Relaxed structures from a DFT study of Ca on Al's site at the threading edge (a-type) dislocation in AlN (P63mc)

They can include metastable forms and reference structures, such as a clean host or a free molecule. Learned potentials proposed many of the starting structures, and made any amorphous part.

The defect in the perfect supercell (Al335CaN336, net moment 1 μB), relaxed in r2SCAN:
672
Lattice="17.088 -18.8346 0 20.1949 18.8346 0 0 0 9.9566" pbc="T T T"
Al 35.688 -1.014 0.011
Al 34.054 1.816 0.011
N 15.534 -14.34 1.89
N 18.642 -14.341 1.889
N 21.756 -14.346 1.881
N 10.87 -11.657 1.884
N 23.308 -11.655 1.884
N 13.972 -11.648 1.888
N 17.089 -11.65 1.88
N 20.205 -11.648 1.886
N 9.319 -8.968 1.884
N 12.423 -8.962 1.885
N 15.534 -8.963 1.884
N 18.644 -8.962 1.883
N 21.754 -8.962 1.884
N 24.859 -8.966 1.884
N 7.768 -6.28 1.884
N 10.873 -6.275 1.884
N 13.981 -6.274 1.884
N 17.089 -6.274 1.884
N 20.197 -6.274 1.884
N 23.305 -6.274 1.884
N 26.41 -6.278 1.884
N 29.515 -6.281 1.884
N 6.217 -3.591 1.884
N 9.323 -3.587 1.884
N 12.429 -3.586 1.884
N 15.536 -3.585 1.884
N 18.642 -3.585 1.884
N 21.749 -3.585 1.884
N 24.855 -3.586 1.884
N 27.96 -3.589 1.884
N 31.066 -3.592 1.884
N 1.562 -0.903 1.889
N 4.668 -0.901 1.88
N 7.773 -0.897 1.883
N 10.878 -0.896 1.884
N 13.984 -0.896 1.884
N 17.089 -0.895 1.884
N 20.195 -0.895 1.884
N 23.3 -0.896 1.884
N 26.405 -0.896 1.884
N 29.51 -0.898 1.884
N 32.614 -0.902 1.882
N 35.722 -0.901 1.895
N 3.114 1.79 1.889
N 6.228 1.797 1.886
N 9.33 1.796 1.884
N 12.433 1.795 1.884
N 15.537 1.794 1.884
N 18.642 1.794 1.884
N 21.747 1.794 1.884
N 24.851 1.794 1.884
N 27.955 1.795 1.884
N 31.057 1.795 1.885
N 34.169 1.789 1.895
N 7.774 4.488 1.884
N 10.879 4.486 1.884
N 13.984 4.484 1.884
N 17.089 4.484 1.884
N 20.195 4.484 1.884
N 23.3 4.484 1.884
N 26.406 4.485 1.884
N 29.511 4.486 1.884
N 32.618 4.487 1.882
N 9.325 7.177 1.884
N 12.43 7.174 1.884
N 15.536 7.173 1.884
N 18.642 7.173 1.884
N 21.748 7.173 1.884
N 24.854 7.173 1.884
N 27.96 7.175 1.884
N 10.876 9.865 1.884
N 13.981 9.862 1.884
N 17.088 9.862 1.884
N 20.195 9.862 1.884
N 23.302 9.862 1.884
N 26.409 9.862 1.884
N 15.532 12.549 1.884
N 24.858 12.549 1.885
N 18.641 12.551 1.884
N 21.748 12.55 1.884
N 17.083 15.235 1.885
N 20.195 15.241 1.882
N 23.306 15.234 1.887
N 17.077 -17.047 2.116
Al 13.984 -15.235 2.471
Al 17.091 -15.241 2.515
Al 20.197 -15.245 2.464
Al 21.753 -12.553 2.473
Al 12.425 -12.55 2.475
Al 15.535 -12.542 2.471
Al 18.646 -12.546 2.469
Al 10.873 -9.862 2.474
Al 13.979 -9.855 2.475
Al 17.09 -9.859 2.472
Al 20.199 -9.858 2.474
Al 23.305 -9.863 2.473
Al 26.41 -9.866 2.473
Al 9.322 -7.174 2.474
Al 12.427 -7.169 2.474
Al 15.535 -7.17 2.473
Al 18.643 -7.17 2.473
Al 21.75 -7.17 2.474
Al 24.855 -7.174 2.473
Al 27.96 -7.177 2.473
Al 4.667 -4.491 2.475
Al 7.771 -4.485 2.473
Al 10.876 -4.482 2.473
Al 13.982 -4.481 2.473
Al 17.089 -4.482 2.473
Al 20.195 -4.482 2.473
Al 23.301 -4.483 2.473
Al 26.406 -4.486 2.473
Al 29.51 -4.489 2.474
Al 3.119 -1.801 2.471
Al 6.22 -1.795 2.472
Al 9.325 -1.793 2.473
Al 12.43 -1.792 2.473
Al 15.536 -1.792 2.473
Al 18.642 -1.792 2.473
Al 21.747 -1.793 2.473
Al 24.852 -1.794 2.474
Al 27.955 -1.796 2.474
Al 31.059 -1.8 2.474
Al 34.162 -1.807 2.478
Al 1.56 0.896 2.515
Al 4.672 0.896 2.469
Al 7.776 0.898 2.474
Al 10.88 0.898 2.474
Al 13.984 0.897 2.473
Al 17.089 0.897 2.473
Al 20.194 0.897 2.473
Al 23.298 0.897 2.474
Al 26.402 0.897 2.474
Al 29.503 0.895 2.476
Al 32.605 0.89 2.478
Al 35.724 0.894 2.544
Al 6.219 3.591 2.473
Al 9.325 3.589 2.473
Al 12.431 3.588 2.473
Al 15.536 3.587 2.473
Al 18.642 3.587 2.473
Al 21.747 3.587 2.474
Al 24.852 3.588 2.474
Al 27.957 3.589 2.474
Al 31.065 3.592 2.475
Al 7.771 6.28 2.473
Al 10.876 6.278 2.473
Al 13.982 6.277 2.473
Al 17.088 6.276 2.474
Al 20.195 6.276 2.474
Al 23.301 6.277 2.474
Al 26.407 6.278 2.474
Al 29.513 6.281 2.474
Al 12.427 8.966 2.474
Al 15.534 8.965 2.474
Al 18.642 8.965 2.474
Al 21.749 8.966 2.474
Al 24.856 8.967 2.474
Al 27.962 8.969 2.474
Al 13.978 11.653 2.474
Al 17.087 11.654 2.474
Al 20.196 11.654 2.474
Al 23.304 11.655 2.474
Al 26.412 11.656 2.474
Al 15.527 14.34 2.476
Al 18.643 14.343 2.475
Al 21.752 14.344 2.475
Al 20.207 17.036 2.471
N 13.973 -15.242 4.366
N 17.088 -15.22 4.424
N 20.203 -15.242 4.363
N 12.424 -12.553 4.374
N 21.753 -12.552 4.372
N 15.531 -12.541 4.369
N 18.646 -12.54 4.367
N 10.873 -9.863 4.373
N 13.979 -9.856 4.373
N 17.089 -9.858 4.373
N 20.199 -9.856 4.373
N 23.305 -9.862 4.373
N 26.41 -9.865 4.373
N 9.322 -7.174 4.373
N 12.427 -7.17 4.373
N 15.535 -7.169 4.373
N 18.643 -7.169 4.373
N 21.75 -7.17 4.373
N 24.856 -7.173 4.373
N 27.961 -7.176 4.373
N 4.667 -4.492 4.373
N 7.771 -4.486 4.373
N 10.876 -4.482 4.373
N 13.983 -4.481 4.373
N 17.089 -4.481 4.373
N 20.195 -4.481 4.373
N 23.302 -4.482 4.373
N 26.407 -4.485 4.373
N 29.511 -4.488 4.373
N 3.118 -1.805 4.369
N 6.22 -1.797 4.373
N 9.326 -1.794 4.373
N 12.431 -1.792 4.373
N 15.536 -1.792 4.373
N 18.642 -1.792 4.373
N 21.747 -1.792 4.373
N 24.853 -1.793 4.373
N 27.957 -1.796 4.373
N 31.061 -1.798 4.374
N 34.161 -1.809 4.371
N 1.576 0.883 4.424
N 4.676 0.893 4.367
N 7.778 0.896 4.372
N 10.88 0.897 4.373
N 13.985 0.898 4.373
N 17.089 0.898 4.373
N 20.195 0.897 4.373
N 23.299 0.897 4.373
N 26.403 0.896 4.373
N 29.505 0.895 4.373
N 32.603 0.891 4.371
N 35.7 0.879 4.447
N 6.22 3.59 4.372
N 9.326 3.589 4.373
N 12.431 3.588 4.373
N 15.536 3.588 4.373
N 18.642 3.587 4.373
N 21.748 3.587 4.373
N 24.853 3.587 4.373
N 27.959 3.588 4.373
N 31.064 3.589 4.374
N 7.771 6.28 4.373
N 10.877 6.278 4.373
N 13.983 6.277 4.373
N 17.089 6.277 4.373
N 20.195 6.277 4.373
N 23.301 6.277 4.373
N 26.407 6.278 4.373
N 29.513 6.279 4.374
N 12.428 8.967 4.373
N 15.534 8.966 4.373
N 18.642 8.966 4.373
N 21.749 8.966 4.373
N 24.856 8.967 4.373
N 27.963 8.968 4.373
N 13.978 11.655 4.373
N 17.087 11.655 4.373
N 20.195 11.655 4.373
N 23.303 11.655 4.373
N 26.412 11.656 4.373
N 15.527 14.341 4.373
N 18.64 14.344 4.374
N 21.75 14.344 4.374
N 20.196 17.03 4.366
Al 17.097 -17.036 4.956
Al 15.524 -14.331 4.963
Al 18.66 -14.332 4.96
Al 21.754 -14.347 4.961
Al 10.871 -11.655 4.963
Al 17.091 -11.653 4.963
Al 20.201 -11.651 4.96
Al 23.306 -11.657 4.962
Al 13.978 -11.649 4.961
Al 9.32 -8.967 4.963
Al 12.426 -8.962 4.963
Al 15.535 -8.963 4.962
Al 18.644 -8.964 4.962
Al 21.752 -8.964 4.962
Al 24.857 -8.968 4.962
Al 7.769 -6.278 4.963
Al 10.874 -6.275 4.962
Al 13.982 -6.274 4.962
Al 17.089 -6.275 4.962
Al 20.196 -6.275 4.962
Al 23.303 -6.276 4.962
Al 26.408 -6.279 4.962
Al 29.513 -6.282 4.962
Al 6.218 -3.589 4.962
Al 9.323 -3.586 4.962
Al 12.429 -3.585 4.962
Al 15.536 -3.585 4.962
Al 18.642 -3.586 4.962
Al 21.748 -3.586 4.962
Al 24.853 -3.587 4.962
Al 27.958 -3.59 4.962
Al 31.063 -3.594 4.963
Al 1.565 -0.916 4.963
Al 4.667 -0.897 4.963
Al 7.772 -0.896 4.962
Al 10.878 -0.896 4.962
Al 13.983 -0.896 4.962
Al 17.089 -0.896 4.962
Al 20.194 -0.896 4.962
Al 23.299 -0.896 4.963
Al 26.404 -0.897 4.963
Al 29.508 -0.899 4.963
Al 32.613 -0.903 4.963
Al 35.723 -0.931 4.955
Al 3.131 1.801 4.96
Al 6.224 1.795 4.96
Al 9.327 1.795 4.962
Al 12.432 1.794 4.962
Al 15.536 1.794 4.962
Al 18.641 1.794 4.963
Al 21.746 1.794 4.963
Al 24.85 1.794 4.963
Al 27.953 1.795 4.963
Al 31.053 1.796 4.961
Al 34.143 1.805 4.955
Al 7.772 4.486 4.962
Al 10.877 4.485 4.962
Al 13.983 4.484 4.962
Al 17.089 4.483 4.963
Al 20.194 4.484 4.963
Al 23.3 4.484 4.963
Al 26.405 4.485 4.963
Al 29.51 4.487 4.963
Al 32.617 4.491 4.964
Al 9.323 7.175 4.962
Al 12.429 7.173 4.962
Al 15.535 7.173 4.963
Al 18.642 7.173 4.963
Al 21.748 7.173 4.963
Al 24.854 7.174 4.963
Al 27.96 7.176 4.963
Al 10.874 9.864 4.962
Al 13.98 9.861 4.963
Al 17.088 9.861 4.963
Al 20.195 9.861 4.963
Al 23.302 9.862 4.963
Al 26.409 9.864 4.963
Al 15.531 12.547 4.963
Al 18.642 12.549 4.963
Al 21.75 12.55 4.963
Al 24.859 12.551 4.963
Al 17.082 15.231 4.961
Al 20.198 15.238 4.963
Al 23.309 15.239 4.961
N 15.505 -14.328 6.848
N 18.671 -14.328 6.844
N 1.558 -0.934 6.848
N 35.72 -0.945 6.843
N 3.141 1.808 6.844
N 34.131 1.809 6.843
N 17.081 -17.045 6.933
N 21.76 -14.343 6.862
N 10.868 -11.655 6.862
N 17.089 -11.654 6.864
N 23.309 -11.654 6.861
N 13.972 -11.646 6.859
N 20.205 -11.646 6.858
N 9.318 -8.967 6.862
N 12.423 -8.961 6.861
N 15.534 -8.963 6.862
N 18.644 -8.963 6.861
N 21.755 -8.961 6.861
N 24.859 -8.966 6.862
N 7.768 -6.279 6.862
N 10.873 -6.275 6.862
N 13.981 -6.274 6.862
N 17.089 -6.274 6.862
N 20.197 -6.274 6.862
N 23.305 -6.274 6.862
N 26.409 -6.278 6.862
N 29.515 -6.281 6.862
N 6.217 -3.591 6.862
N 9.323 -3.587 6.862
N 12.429 -3.586 6.862
N 15.536 -3.585 6.862
N 18.642 -3.585 6.862
N 21.749 -3.585 6.862
N 24.855 -3.586 6.862
N 27.96 -3.589 6.862
N 31.065 -3.593 6.862
N 4.665 -0.899 6.864
N 7.773 -0.897 6.861
N 10.878 -0.896 6.862
N 13.984 -0.896 6.862
N 17.089 -0.895 6.862
N 20.195 -0.895 6.862
N 23.3 -0.896 6.862
N 26.405 -0.897 6.862
N 29.509 -0.898 6.862
N 32.616 -0.901 6.865
N 6.23 1.796 6.858
N 9.331 1.796 6.861
N 12.433 1.795 6.862
N 15.537 1.795 6.862
N 18.642 1.794 6.862
N 21.747 1.794 6.862
N 24.85 1.794 6.862
N 27.952 1.795 6.862
N 31.049 1.796 6.86
N 7.776 4.488 6.861
N 10.88 4.486 6.862
N 13.984 4.484 6.862
N 17.089 4.484 6.862
N 20.195 4.484 6.862
N 23.3 4.484 6.862
N 26.405 4.485 6.862
N 29.509 4.486 6.863
N 32.612 4.49 6.866
N 9.325 7.177 6.862
N 12.43 7.174 6.862
N 15.536 7.173 6.862
N 18.642 7.173 6.862
N 21.748 7.173 6.862
N 24.854 7.173 6.862
N 27.959 7.175 6.862
N 10.876 9.865 6.862
N 13.981 9.861 6.862
N 17.088 9.861 6.862
N 20.195 9.861 6.862
N 23.302 9.861 6.862
N 26.409 9.862 6.862
N 15.531 12.546 6.862
N 18.641 12.548 6.863
N 21.749 12.548 6.862
N 24.858 12.548 6.861
N 17.08 15.228 6.86
N 20.195 15.234 6.865
N 23.308 15.232 6.859
Al 35.674 0.864 7.319
Al 13.975 -15.235 7.45
Al 17.093 -15.178 7.426
Al 21.754 -12.55 7.45
Al 12.424 -12.546 7.45
Al 34.161 -1.818 7.444
Al 1.616 0.866 7.426
Al 29.5 0.896 7.45
Al 32.595 0.896 7.445
Al 6.222 3.59 7.45
Al 15.526 14.336 7.449
Al 21.755 14.341 7.45
Al 20.202 17.029 7.45
Al 20.204 -15.242 7.453
Al 15.527 -12.538 7.456
Al 18.653 -12.541 7.457
Al 10.873 -9.86 7.452
Al 13.978 -9.854 7.451
Al 17.09 -9.858 7.452
Al 20.201 -9.856 7.451
Al 23.305 -9.862 7.451
Al 26.41 -9.866 7.451
Al 9.322 -7.173 7.452
Al 12.427 -7.169 7.451
Al 15.535 -7.17 7.452
Al 18.643 -7.17 7.451
Al 21.751 -7.17 7.451
Al 24.855 -7.174 7.451
Al 27.96 -7.178 7.451
Al 4.668 -4.493 7.451
Al 7.771 -4.485 7.452
Al 10.876 -4.482 7.451
Al 13.982 -4.481 7.452
Al 17.089 -4.481 7.451
Al 20.195 -4.482 7.451
Al 23.301 -4.482 7.451
Al 26.405 -4.486 7.452
Al 29.51 -4.489 7.452
Al 3.119 -1.81 7.456
Al 6.221 -1.795 7.452
Al 9.325 -1.793 7.451
Al 12.43 -1.792 7.451
Al 15.536 -1.792 7.452
Al 18.641 -1.792 7.452
Al 21.747 -1.793 7.452
Al 24.851 -1.794 7.452
Al 27.955 -1.796 7.452
Al 31.058 -1.801 7.451
Al 4.679 0.9 7.457
Al 7.778 0.898 7.451
Al 10.88 0.898 7.451
Al 13.984 0.897 7.451
Al 17.089 0.897 7.452
Al 20.194 0.897 7.452
Al 23.298 0.897 7.452
Al 26.4 0.897 7.451
Al 9.326 3.588 7.451
Al 12.431 3.587 7.451
Al 15.536 3.587 7.452
Al 18.642 3.587 7.452
Al 21.747 3.587 7.452
Al 24.852 3.588 7.452
Al 27.956 3.589 7.452
Al 31.06 3.591 7.45
Al 7.771 6.28 7.451
Al 10.876 6.278 7.451
Al 13.982 6.277 7.452
Al 17.088 6.276 7.452
Al 20.195 6.276 7.452
Al 23.301 6.277 7.452
Al 26.407 6.279 7.452
Al 29.512 6.282 7.451
Al 12.427 8.966 7.451
Al 15.534 8.965 7.452
Al 18.642 8.965 7.452
Al 21.749 8.965 7.452
Al 24.856 8.967 7.452
Al 27.962 8.969 7.452
Al 13.977 11.652 7.451
Al 17.087 11.652 7.451
Al 20.196 11.653 7.451
Al 23.305 11.654 7.451
Al 26.412 11.656 7.452
Al 18.641 14.34 7.45
N 35.363 0.685 9.212
N 17.089 -14.973 9.265
N 17.089 -9.846 9.35
N 6.231 -1.802 9.35
N 34.133 -1.846 9.347
N 1.791 0.761 9.266
N 32.556 0.885 9.348
N 13.982 -15.246 9.359
N 20.2 -15.244 9.356
N 12.421 -12.548 9.351
N 15.506 -12.494 9.353
N 18.671 -12.497 9.353
N 21.758 -12.548 9.351
N 10.872 -9.861 9.352
N 23.307 -9.86 9.351
N 26.411 -9.865 9.351
N 13.971 -9.842 9.351
N 20.206 -9.843 9.35
N 9.322 -7.175 9.351
N 12.425 -7.165 9.351
N 15.535 -7.166 9.351
N 18.643 -7.166 9.351
N 21.753 -7.165 9.351
N 24.856 -7.173 9.351
N 27.96 -7.177 9.351
N 4.675 -4.505 9.351
N 7.774 -4.488 9.351
N 10.877 -4.481 9.351
N 13.983 -4.48 9.351
N 17.089 -4.48 9.351
N 20.196 -4.48 9.351
N 23.302 -4.481 9.351
N 26.405 -4.485 9.351
N 29.508 -4.49 9.351
N 3.146 -1.85 9.353
N 9.329 -1.794 9.351
N 12.432 -1.792 9.351
N 15.537 -1.792 9.351
N 18.642 -1.791 9.351
N 21.747 -1.792 9.351
N 24.851 -1.793 9.351
N 27.953 -1.797 9.351
N 31.051 -1.805 9.351
N 4.726 0.893 9.353
N 7.793 0.896 9.35
N 10.885 0.897 9.351
N 13.986 0.898 9.351
N 17.09 0.898 9.351
N 20.194 0.898 9.351
N 23.298 0.897 9.351
N 26.399 0.896 9.351
N 29.492 0.893 9.35
N 6.226 3.592 9.35
N 9.328 3.589 9.351
N 12.432 3.588 9.351
N 15.537 3.588 9.351
N 18.642 3.587 9.351
N 21.747 3.587 9.351
N 24.852 3.587 9.351
N 27.957 3.588 9.352
N 31.062 3.59 9.352
N 7.774 6.282 9.35
N 10.878 6.279 9.351
N 13.983 6.277 9.351
N 17.089 6.277 9.351
N 20.195 6.277 9.351
N 23.301 6.277 9.351
N 26.407 6.278 9.351
N 29.512 6.28 9.351
N 12.427 8.966 9.351
N 15.534 8.966 9.351
N 18.642 8.966 9.351
N 21.749 8.965 9.351
N 24.856 8.966 9.351
N 27.963 8.967 9.351
N 13.976 11.652 9.351
N 17.086 11.654 9.352
N 20.195 11.653 9.351
N 23.304 11.653 9.352
N 26.414 11.652 9.351
N 15.519 14.331 9.35
N 18.64 14.342 9.352
N 21.752 14.338 9.351
N 20.196 17.041 9.359
Ca 17.014 -17.083 9.826
Al 15.533 -14.28 9.94
Al 18.655 -14.294 9.936
Al 21.756 -14.346 9.938
Al 10.868 -11.653 9.941
Al 23.309 -11.655 9.94
Al 13.964 -11.628 9.945
Al 17.092 -11.641 9.935
Al 20.216 -11.632 9.943
Al 9.319 -8.966 9.941
Al 12.421 -8.955 9.942
Al 15.534 -8.959 9.94
Al 18.646 -8.959 9.939
Al 21.757 -8.957 9.941
Al 24.858 -8.967 9.941
Al 7.77 -6.28 9.941
Al 10.873 -6.273 9.941
Al 13.981 -6.272 9.94
Al 17.089 -6.273 9.94
Al 20.197 -6.273 9.94
Al 23.304 -6.274 9.941
Al 26.408 -6.279 9.941
Al 29.512 -6.284 9.941
Al 6.221 -3.593 9.94
Al 9.324 -3.586 9.94
Al 12.43 -3.585 9.94
Al 15.536 -3.585 9.94
Al 18.642 -3.585 9.94
Al 21.748 -3.585 9.941
Al 24.853 -3.587 9.941
Al 27.956 -3.591 9.941
Al 31.059 -3.598 9.941
Al 1.613 -0.933 9.94
Al 4.678 -0.902 9.935
Al 7.777 -0.896 9.939
Al 10.88 -0.896 9.94
Al 13.984 -0.895 9.941
Al 17.089 -0.896 9.941
Al 20.194 -0.896 9.941
Al 23.299 -0.896 9.941
Al 26.401 -0.898 9.941
Al 29.502 -0.901 9.941
Al 32.597 -0.912 9.941
Al 3.162 1.777 9.936
Al 6.248 1.799 9.943
Al 9.335 1.796 9.941
Al 12.434 1.795 9.941
Al 15.537 1.794 9.941
Al 18.642 1.794 9.941
Al 21.746 1.794 9.941
Al 24.848 1.794 9.941
Al 27.945 1.795 9.942
Al 31.023 1.802 9.946
Al 7.775 4.489 9.94
Al 10.879 4.485 9.941
Al 13.984 4.484 9.941
Al 17.089 4.483 9.941
Al 20.194 4.483 9.941
Al 23.299 4.484 9.941
Al 26.404 4.486 9.941
Al 29.508 4.49 9.941
Al 32.613 4.499 9.941
Al 9.325 7.176 9.94
Al 12.429 7.173 9.941
Al 15.535 7.172 9.941
Al 18.642 7.172 9.941
Al 21.748 7.172 9.941
Al 24.854 7.174 9.941
Al 27.959 7.176 9.941
Al 10.874 9.864 9.941
Al 13.979 9.859 9.941
Al 17.088 9.86 9.941
Al 20.195 9.86 9.941
Al 23.302 9.861 9.941
Al 26.41 9.862 9.941
Al 15.528 12.54 9.942
Al 18.643 12.545 9.941
Al 21.751 12.546 9.941
Al 24.862 12.544 9.942
Al 17.072 15.202 9.946
Al 20.203 15.231 9.941
Al 23.32 15.216 9.945
